Computed values

PBEsol+DMFT run on Ga1 Ni1 Pt1 Rh1 in F-43m, no. 216, under biaxial strain of +2.25% in the (110) plane, other dimensions fixed finished: computed energy band gap = 0.0 eV
GW (G0W0@HSE06) run on monoclinic InNbO4, uniaxial strain ∥ [010]: +1.5% (remark: doubtful: the step to a band edge, which was taken from another method's bands, may not hold here) finished: computed energy band gap = 5.3 eV
RS-DDH run on Ne in P63/mmc, no. 194 finished: computed energy band gap = 21.1 eV [observed: Ne (solid, Fm-3m): band gap 21.4 eV (single crystal)]
DD-RSH-CAM run on C3H12InN in R3m, at 3 GPa finished: computed energy band gap = 7.8 eV
HSE06 run on Co3 Fe2 Re3 in Pm, no. 6 finished: computed energy band gap = 0.0 eV
HSE06 run on Ir1 Sr2 in C2/m, no. 12 finished: computed energy band gap = 0.0 eV
HSE06+D3 run on C7H3ClN2O2 in P-1, -1.6% uniaxial strain along [010] finished: computed energy band gap = 3.9 eV
HSE06 run on As1 Ca1 Fe1 P1 Rh1 in Imm2, no. 44, +2.25% shear deformation between [010] and [001] finished: computed energy band gap = 0.0 eV
GAM run on Bi1 Ga1 Se2 in R-3m, no. 166 finished: computed energy band gap = 0.2 eV
evGW0@r²SCAN run on ordered Mg0.25Hg0.75S in R3m, no. 160, under biaxial strain of +2.4% in the (0001) plane, other dimensions fixed finished: computed energy band gap = 0.7 eV
PBEsol run on Pu1 Zn2 in P6/mmm, no. 191 finished: computed energy band gap = 0.0 eV
r²SCAN run on Ni3 Pt1 Si2 in P-6m2, no. 187 finished: computed energy band gap = 0.0 eV